Calculated properties

- CNC(CH2)NC* → CH2CNC* + CN* on CH-precovered Ru(0001) (7.9 CH/nm²), 1.02 nm² cell: r²SCAN+rVV10//rev-vdW-DF2 (remark: the same calculation in rev-vdW-DF2 missed its lab check on clean surfaces' barriers; the layer has a lower arrangement that the search missed; counts from the reactant's rearranged layer) ΔE_TS relative to the clean surface (gas-phase reference for both) 0.78 eV
- dissociation of adsorbed HCOOH into adsorbed HCOO and H on CO-precovered Rh(111) (6.0 CO per nm²), 1.01 nm² cell: optB88-vdW//rev-vdW-DF2 (remark: the same calculation in rev-vdW-DF2 missed its lab check on clean surfaces' barriers; the clean surface's value is doubtful) ΔE_TS relative to the clean surface (gas-phase reference for both) -0.09 eV
- reaction Mo((CH3)3CN)2(N(CH3)2)2* → Mo((CH3)3CN)2(CH3NCH2)(N(CH3)2)* + H* on Mo(110) precovered with 3.4 N(CH3)2 per nm², 1.75 nm² cell: rev-vdW-DF2 (remark: this method missed its lab check on clean surfaces' barriers; the layer rearranges into a higher form than its reference, and a lower one may exist; it binds differently on the clean surface) ΔE_TS relative to the clean surface (gas-phase reference for both) 4.73 eV
- reaction Al(C2H5)3* → Al(C2H5)2* + C2H5* on Al-terminated θ-CuAl2(001) precovered with 2.2 dmap per nm², 1.83 nm² cell, dmap: 1-dimethylamino-2-propoxide: RPBE//rev-vdW-DF2 (remark: the layer rearranges into a higher form than its reference, and a lower one may exist; it binds differently on the clean surface; the clean surface's cell may differ in width) ΔE_TS relative to the clean surface (gas-phase reference for both) 0.99 eV
- reaction AlH3(N(CH3)3)* → AlH3* + N(CH3)3* on Ir(111) precovered with 11.6 Al per nm², 1.03 nm² cell: RPBE//rev-vdW-DF2 (remark: the barrier may be too high, as the path starts above the reactants' lowest state; the saddle has no imaginary mode on a rigid slab; the search may have missed a lower arrangement of the layer; the clean surface's value is doubtful) ΔE_TS relative to the clean surface (gas-phase reference for both) 1.64 eV
- reaction Si2H6* → 2 SiH3* on Si-terminated tetragonal MoSi2(112) precovered with 7.3 O per nm², 1.24 nm² cell: rev-vdW-DF2 (remark: this method missed its lab check on clean surfaces' barriers; the layer has a lower arrangement that the search missed; the surface itself rearranges; counts from the reactant's rearranged layer; may include a further rebuilding of the surface; DFT didn't follow the whole path) ΔE_TS relative to the clean surface (gas-phase reference for both) -0.22 eV
- the reaction Ni(acac)2* → Ni(CH3C(O)CC(CH3)O)(acac)* + H* on Al/Ni-terminated NiAl(110) precovered with 21.9 Ni per nm², 1.64 nm² cell, acac: acetylacetonate: RPBE//rev-vdW-DF2 (remark: the surface itself rearranges; may include the slab's own magnetism; the program warned about an electronic state; it binds differently on the clean surface) ΔE_TS relative to the clean surface (gas-phase reference for both) -1.11 eV
- the reaction SiH4* → SiH3* + H* on Si-terminated C54-TiSi2(111) precovered with 17.6 Ti per nm², 1.36 nm² cell: r²SCAN+rVV10//rev-vdW-DF2 (remark: the same calculation in rev-vdW-DF2 missed its lab check on clean surfaces' barriers; the program warned about an electronic state; the saddle is mainly another motion than the bond's breaking; the clean surface's value is doubtful; it binds differently on the clean surface) ΔE_TS relative to the clean surface (gas-phase reference for both) -0.10 eV
- reaction cyclo[CCCHCHCH]* → CHCHCHCC* on Al-terminated RuAl(100) precovered with 5.6 Cl per nm², 1.07 nm² cell: r²SCAN+rVV10//rev-vdW-DF2 (remark: the same calculation in rev-vdW-DF2 missed its lab check on clean surfaces' barriers; the search may have missed a lower arrangement of the layer) ΔE_TS relative to the clean surface (gas-phase reference for both) 0.35 eV